First-principles data

* 2H-AlCuO2 (space group P6_3/mmc, hexagonal), biaxially strained by +1.6% in the (10-10) plane: rigid-ion Morse (force field) E(ε) − E(0) 8.019 meV per atom, mean in-plane stress (negative in compression) 7.813 GPa
* monoclinic Ti2HfMg3N6 (space group C2/m, monoclinic): GGA-PBEsol hole effective mass (harmonic mean over directions) 0.413 m₀, Hill shear modulus 153.2 GPa, isotropic Young's modulus in the Voigt–Reuss–Hill (VRH) scheme 367.7 GPa, Poisson's ratio (Hill) 0.201, v_L (polycrystal) 8.347 km/s
* Al4NPAs2 (space group Amm2): GGA-PBEsol lowest optical phonon frequency at Γ (imaginary shown as negative) 76.89 1/cm
* tetragonal Ga2InZr (space group I-4m2, tetragonal): GGA-PBEsol bulk modulus K 102 GPa